{"compound": "Sc2GeAs", "space_group": "R-3m, no. 166", "method": "DFT-r2SCAN", "reflectance (450 nm) [%]": 41, "reflectance (550 nm) [%]": 37, "reflectance (633 nm) [%]": 42, "reflectance (650 nm) [%]": 45}
{"compound": "NaBr·H2O", "space_group": "Pmma, no. 51", "method": "r2SCAN+rVV10", "volume [Å³ per atom]": 15.4}
{"compound": "indium monotelluride", "space_group": "R3m, no. 160", "method": "r2SCAN+rVV10", "band centre from the valence band top (filled shells, Te 5p) [eV]": -2.80}
{"compound": "Zr2Co2Zn", "space_group": "Immm", "method": "DFT-r2SCAN", "mean Bader basin volume (Zr) [Å³]": 14.8, "mean Bader basin volume (Co) [Å³]": 17.0, "mean Bader basin volume (Zn) [Å³]": 15.6}